DFT results

vdW-DF2 predicts that CdHg3MgTe5 [R3m] has a formation energy of -0.27 eV per atom.
optB86b-vdW gives C20H17N3O3 [P1, #1] (at 1.5 GPa) a calculated band gap of 2.86 eV.
r2SCAN meta-GGA predicts that Lu2ZnNi2 [Immm] has a volume of 17.1 Å³ per atom.
HSE06+BSE predicts that Ne [P63/mmc, #194] has a binding energy of the lowest direct exciton of 3.932 eV, an energy of the lowest bright exciton of 10.80 eV and a refractive index at 589 nm with excitons of 1.164. As measured, Ne (solid, Fm-3m) has an exciton binding energy of 4.1 eV (single crystal, n=1 Frenkel exciton).
PET-OMAD-S (machine-learned potential) gives Ba2TlSbO6 [R-3, #148] a volume of 14.9 Å³ per atom.
PBEsol+D3(BJ) gives LiBGeS4 [C2, #5] (remark: doubtful: it includes the strain energy of another functional's geometry) an energy relative to the I-4 order with 100% unlike pairs of 152.2 meV/atom.
HSE06 hybrid DFT gives ThSi2-type YSi2 (+1.2% biaxial strain in the (001) plane) a calculated band gap of 0.00 eV. Measurements on unstrained YSi2 (phase not stated) find a band gap of 0 eV (metallic, no gap).
TM gives Fe6CoPt2Ni [P4mm, #99] (at 2.5 GPa) a net magnetic moment of 1.99 μB per atom.
DFT (PBEsol) predicts that Ag2HgBr2I2 [P1, #1] (remark: doubtful) has a mean electronic relative permittivity of 5.501 and a long-wavelength refractive index (mean over directions) of 2.345.
r2SCAN meta-GGA gives SrSn4Se4S [Immm, #71] a calculated band gap of 0.29 eV.
r2SCAN meta-GGA predicts that Na2InBO4 [I-4, #82] has a mean electron effective mass of 0.43 electron masses.
HSE06+D3(BJ) predicts that TiNb3SSe7 [Pm] (remark: doubtful: a missing or small moment may come from starting with too little spin, or none) has a largest spin moment on one atom of 0.498 μB.
DFT (PBEsol) predicts that Li2YScSe4 [P2/m, #10] has a lowest optical phonon at the zone centre (negative if imaginary) of 73.05 cm⁻¹.
r2SCAN meta-GGA gives cubic perovskite SrMoO3 a formation energy of -2.62 eV per atom. In the lab, it shows a formation enthalpy of -306 kcal/mol (298 K).
DFT-LDA gives HfZrCoSi2 [I-4m2, #119] (remark: without LO-TO splitting) a highest zone-center phonon frequency of 518 cm⁻¹.
DFT (PBEsol) gives NpP [Fm-3m] a density of 10.56 g/cm³, a mean distance to the nearest neighbour of 2.762 Å, a lattice constant a of 5.524 Å and a mean distance from the P site to its 6 nearest neighbours of 2.762 Å. Experimentally, it has a = 5.615 Å (NaCl type).
MACE-MPA-0 (machine-learned potential) predicts that Cr2Pd2AgAu3 [Fmmm] has a volume of 16.7 Å³ per atom.
r2SCAN meta-GGA gives LaMnAl4 [Pmma, #51] a formation energy of -0.38 eV per atom.
r2SCAN meta-GGA gives La4Li4SiGe3 [C2] a density of states within about 0.4 eV of the Fermi level of 0.662 states/eV per atom, a shear modulus (Hill average) of 23.41 GPa, a Young's modulus (Hill average) of 60.96 GPa, a Poisson's ratio (Hill average) of 0.302, a longitudinal speed of sound in a polycrystal of 4.149 km/s and a transverse speed of sound in a polycrystal of 2.208 km/s.
DFT (PBEsol) predicts that Rb2CaF2I2 [I4/mmm, #139] has a mean electron effective mass of 0.33 electron masses.
PET-OMat-S (machine-learned potential) predicts that MnCo7 [I4/mmm, #139] (remark: without LO-TO splitting) has a highest zone-center phonon frequency of 274 cm⁻¹.
rigid-ion Morse (force field) predicts that GeO2 [C2/m] (+1% uniaxial strain along [001]) has an energy relative to the unstrained cell of 0.182 meV/atom and a uniaxial stress, positive in tension of 0.230 GPa.
DFT (PBEsol) gives Sc2PdCu [P4/mmm, #123] a density of states within about 0.2 eV of the Fermi level of 0.710 states/eV per atom and a mean Fermi velocity of 4.874 10⁵ m/s.
r2SCAN meta-GGA gives Cu5AgP [P4/mmm, #123] (+2.25% shear strain between [110] and [001]) a calculated band gap of 0.00 eV.